| Compound | Symmetry | Case | Functional | Result | measured |
|---|---|---|---|---|---|
| tetragonal BaZn2B2 | I4/mmm | - | PBE | lowest q = 0 optical phonon frequency ν_opt (minus sign if imaginary) 94.50 cm⁻¹ | - |
| A15 V3As | Pm-3n | - | PET-OMat-S (machine-learned potential) | lowest q = 0 optical phonon frequency ν_opt (minus sign if imaginary) 148.3 cm⁻¹ | - |
| monoclinic Mg6SeTe5 | Cm | - | PBEsol | lowest q = 0 optical phonon frequency ν_opt (minus sign if imaginary) 37.94 cm⁻¹ | - |
| tetragonal YSc2InN4 | I4/mmm | - | PBEsol | lowest q = 0 optical phonon frequency ν_opt (minus sign if imaginary) 115.9 cm⁻¹ | - |
| tetragonal ordered Sc0.25Ga0.25Al0.5N | P4/mmm | - | r2SCAN | lowest q = 0 optical phonon frequency ν_opt (minus sign if imaginary) 147.7 cm⁻¹ | - |
| trigonal CSi3 | P3m1 | -0.5% uniaxial deformation along [0001] | PET-OMAD-S (machine-learned potential) | lowest q = 0 optical phonon frequency ν_opt (minus sign if imaginary) 158.3 cm⁻¹ | - |
| monoclinic ordered Na0.25Li0.75H2N | C2 | under 1.5 GPa pressure | r2SCAN | lowest q = 0 optical phonon frequency ν_opt (minus sign if imaginary) 34.26 cm⁻¹ | - |
| CaMg2Bi2 | P-3m1 | -0.5% biaxial strain in the (0001) plane | PBE+D3(BJ) | lowest q = 0 optical phonon frequency ν_opt (minus sign if imaginary) 62.05 cm⁻¹ | - |
| tetragonal CdO (cadmium monoxide) | P4/nmm | - | rev-vdW-DF2 | lowest q = 0 optical phonon frequency ν_opt (minus sign if imaginary) -220.6 cm⁻¹ | - |
| rhombohedral Li2Ca4AgCd | R-3m | - | PET-MAD-S 1.6 (machine-learned potential) | lowest q = 0 optical phonon frequency ν_opt (minus sign if imaginary) 61.26 cm⁻¹ | - |
| tetragonal barium titanium oxide | - | +1% (110) biaxial strain | rigid-ion Morse (force field) | lowest q = 0 optical phonon frequency ν_opt (minus sign if imaginary) 182.9 cm⁻¹ | - |
| orthorhombic ordered PtGe0.25Si0.75 | Pmn2_1 | - | SevenNet-l3i5 (machine-learned potential) | lowest q = 0 optical phonon frequency ν_opt (minus sign if imaginary) -40.15 cm⁻¹ | - |
| Cr2MoO9 | P4/mmm | - | PET-OMat-S (machine-learned potential) | lowest q = 0 optical phonon frequency ν_opt (minus sign if imaginary) -286.5 cm⁻¹ | - |
| hexagonal MgZnNF | P-6m2 | -3% (0001) biaxial strain | SevenNet-0 (machine-learned potential) | lowest q = 0 optical phonon frequency ν_opt (minus sign if imaginary) -174.7 cm⁻¹ | - |
| trigonal ordered In0.5Ga0.5Sb | P3m1 | - | PET-OMat-S+D3(BJ) (machine-learned potential) | lowest q = 0 optical phonon frequency ν_opt (minus sign if imaginary) 26.42 cm⁻¹ | - |
| cubic CdV2O6 (cadmium metavanadate) | Fm-3m | - | PET-MAD-S 1.6+D3(BJ) (machine-learned potential) | lowest q = 0 optical phonon frequency ν_opt (minus sign if imaginary) -450.3 cm⁻¹ | - |
| rhombohedral NaInS2 | R-3m | +3% (0001) biaxial strain | PBEsol | lowest q = 0 optical phonon frequency ν_opt (minus sign if imaginary) 115.8 cm⁻¹; average electronic part of the relative permittivity 6.164; static refractive index n(0) averaged over directions 2.483 | - |
| hexagonal Y2O3 (yttrium(III) oxide) | P6/mmm | P-62m before relaxation | PBEsol | lowest q = 0 optical phonon frequency ν_opt (minus sign if imaginary) 134.7 cm⁻¹; average electronic part of the relative permittivity 3.533; static refractive index n(0) averaged over directions 1.879; birefringence n∥ − n⊥ relative to the optic axis 0.271 | Y2O3 (Ia-3): electronic permittivity 3.7 (square of refractive index); Y2O3 (bixbyite, Ia-3): refractive index 1.91 (at 589 nm) |
| hcp Ru | P63/mmc | +2.25% biaxial strain in the (0001) plane | PBEsol | lowest q = 0 optical phonon frequency ν_opt (minus sign if imaginary) 194.3 cm⁻¹ | - |
| ScBN2 | R3m | - | PET-MAD-S 1.6 (machine-learned potential) | lowest q = 0 optical phonon frequency ν_opt (minus sign if imaginary) 46.25 cm⁻¹ | - |
| monoclinic Ag2PdSn | Pm | - | MACE-MPA-0 (machine-learned potential) | lowest q = 0 optical phonon frequency ν_opt (minus sign if imaginary) 39.28 cm⁻¹ | - |
| monoclinic Lu2Si2O7 (lutetium disilicate) | C2/m | at the lattice parameters of Sc2Si2O7 | PET-OMat-S+D3(BJ) (machine-learned potential) | lowest q = 0 optical phonon frequency ν_opt (minus sign if imaginary) 88.84 cm⁻¹ | - |
| orthorhombic HfSnO4 | Cmmm | -1.2% uniaxial deformation along [001] | PET-MAD-S 1.6+D3(BJ) (machine-learned potential) | lowest q = 0 optical phonon frequency ν_opt (minus sign if imaginary) 103.8 cm⁻¹ | - |
| chalcopyrite cadmium silicon diarsenide | I-42d | +4.5% (001) biaxial strain | PBE+D3(BJ) | lowest q = 0 optical phonon frequency ν_opt (minus sign if imaginary) 41.85 cm⁻¹ | - |